Calculated properties

GGA-PBEsol predicts that monoclinic Pt₄Pd₄Fe (No. 12) has a lattice constant a of 8.665 Å, a lattice constant b of 3.880 Å, a lattice constant c of 8.174 Å, a density of 16.06 g/cm³, a mean distance to the nearest neighbour of 2.687 Å and a β of the conventional cell of 108.3 °.

r²SCAN predicts that tetragonal Sn₇Ir₅ (No. 107) has a lattice constant a of 8.579 Å and a lattice constant c of 6.500 Å.

r²SCAN gives tetragonal Pt₁₂Mg₃Ge (No. 123) a lattice constant a of 3.920 Å and a lattice constant c of 15.77 Å.

GGA-PBEsol predicts that Au substituting for Ni in BaH2Ni3V2O10 (R-3m) (1 in 6) (remark: not the ground state) has a lattice constant a of 5.874 Å, a lattice constant c of 20.55 Å, a mean distance from the doped site to its 6 nearest neighbours of 2.265 Å and a change in volume per atom of 2.676 %.

r2SCAN+D3(BJ) gives monoclinic TaHf₂S₅Te (No. 8) a lattice constant a of 18.63 Å, a lattice constant b of 3.579 Å, a lattice constant c of 6.185 Å, a density of 6.651 g/cm³, a mean distance to the nearest neighbour of 2.533 Å and a β of the conventional cell of 91.05 °.

r²SCAN gives tetragonal Mg₂Ba₃ (No. 123) a lattice constant a of 4.368 Å, a lattice constant c of 24.64 Å, a density of 3.253 g/cm³, a mean distance to the nearest neighbour of 3.836 Å and a shortest distance between two atoms of 3.758 Å.

r2SCAN+D3(BJ) gives monoclinic Ga₃Tl₃Se₄Te₂ (No. 8) a lattice constant a of 16.94 Å, a lattice constant b of 4.042 Å, a lattice constant c of 12.53 Å, a density of 6.478 g/cm³, a mean distance to the nearest neighbour of 2.555 Å and a β of the conventional cell of 123.6 °.

r²SCAN predicts that a gallium atom occupying a germanium lattice site (Ga_Ge) in CaGeO₃ perovskite (No. 62) (1 in 8) has a lattice constant a of 5.305 Å, a lattice constant b of 7.474 Å, a lattice constant c of 5.280 Å, a mean distance from the doped site to its 6 nearest neighbours of 1.964 Å and a change in volume per atom of 1.081 %.

r²SCAN predicts that a tungsten atom occupying a tantalum lattice site (W_Ta) (next to 12 Co and 4 Ta) in tetragonal Co₈Ta₃Ti (No. 115) (1 in 6) has a lattice constant a of 4.758 Å, a lattice constant c of 6.709 Å, a mean distance from the doped site to its 16 nearest neighbours of 2.808 Å and a change in volume per atom of -0.447 %.

GGA-PBEsol gives a nitrogen atom occupying an oxygen lattice site (N_O) (5-fold site) in güggenite (Cu₂MgO₃) (8.33% N) a lattice constant a of 4.017 Å, a lattice constant b of 9.277 Å, a lattice constant c of 3.183 Å, a mean distance from the doped site to its 5 nearest neighbours of 2.049 Å and a change in volume per atom of -0.793 %.

r²SCAN predicts that tetragonal CdLi₂SiS₄ (No. 82) has a lattice constant a of 5.622 Å and a lattice constant c of 10.55 Å.

r²SCAN gives a silicon atom occupying an indium lattice site (Si_In) in rhombohedral Ga₅InP₆ (No. 146) (1 in 4) (remark: doubtful: the k-mesh, or the interpolation on it, may be too coarse) a lattice constant a of 6.742 Å and a lattice constant c of 19.05 Å.

r²SCAN gives cubic InCdLaMg (No. 216) a lattice constant a of 7.477 Å, a density of 6.205 g/cm³, a mean distance to the nearest neighbour of 3.238 Å and a mean distance from Cd to its 8 nearest neighbours of 3.238 Å.

r²SCAN gives trigonal ZnAg₆Ca₂ (No. 164) a lattice constant a of 5.884 Å and a lattice constant c of 6.163 Å.

r²SCAN predicts that an arsenic atom occupying a nitrogen lattice site (As_N) (site 2 of 4) in orthorhombic InSc₅N₆ (No. 47) (1 in 12) has a lattice constant a of 3.317 Å, a lattice constant b of 4.452 Å, a lattice constant c of 10.24 Å, a mean distance from the doped site to its 6 nearest neighbours of 2.658 Å and a change in volume per atom of 8.735 %.

r²SCAN predicts that a tungsten atom occupying a gallium lattice site (W_Ga) in full-Heusler GaMnCo₂ (1 in 8) has a lattice constant a of 5.708 Å, a mean distance from the doped site to its 8 nearest neighbours of 2.446 Å and a change in volume per atom of 1.623 %.

r²SCAN gives a magnesium atom occupying a zinc lattice site (Mg_Zn) in monoclinic Au₂ZnF₈ (No. 14) (1 in 4) a lattice constant a of 5.511 Å, a lattice constant b of 5.516 Å, a lattice constant c of 10.76 Å, a mean distance from the doped site to its 6 nearest neighbours of 2.000 Å and a change in volume per atom of -0.102 %.

r²SCAN predicts that monoclinic LiSbS (No. 11) has a lattice constant a of 4.492 Å, a lattice constant b of 4.398 Å, a lattice constant c of 7.138 Å, a density of 3.787 g/cm³, a mean distance to the nearest neighbour of 2.444 Å and a β of the conventional cell of 91.04 °.

r²SCAN predicts that a cadmium atom occupying an indium lattice site (Cd_In) (site 2 of 2) in rhombohedral In₂ScNaCl₆ (No. 146) (1 in 8) has a lattice constant a of 7.312 Å, a lattice constant c of 17.66 Å, a mean distance from the doped site to its 6 nearest neighbours of 3.052 Å and a change in volume per atom of -0.553 %.

r²SCAN gives tetragonal Al₃PAs₂ (No. 119) a lattice constant a of 3.965 Å and a lattice constant c of 16.82 Å.

r²SCAN gives orthorhombic ordered Hf₀.₇Zr₀.₃ (No. 71) a lattice constant a of 4.879 Å, a lattice constant b of 6.226 Å, a lattice constant c of 14.80 Å, a density of 11.25 g/cm³, a mean distance to the nearest neighbour of 2.962 Å and a shortest distance between two atoms of 2.833 Å.

GGA-PBEsol predicts that a gallium atom occupying a germanium lattice site (Ga_Ge) in hexagonal Fe₃LaGe₂ (No. 194) (1 in 12) has a lattice constant a of 3.999 Å, a lattice constant c of 13.99 Å, a mean distance from the doped site to its 4 nearest neighbours of 2.417 Å and a change in volume per atom of 0.306 %.

r²SCAN predicts that a zinc atom occupying a silicon lattice site (Zn_Si) (site 1 of 3) in tetragonal Ni₂Co₃Si₁₀ (No. 139) (5% Zn) has a lattice constant a of 3.773 Å, a lattice constant c of 26.80 Å, a mean distance from the doped site to its 4 nearest neighbours of 2.405 Å and a change in volume per atom of 0.839 %.

r²SCAN gives a sodium atom occupying a titanium lattice site (Na_Ti) in α-AuTi (5% Na) a lattice constant a of 3.352 Å, a lattice constant c of 6.047 Å, a mean distance from the doped site to its 14 nearest neighbours of 3.037 Å and a change in volume per atom of 0.917 %.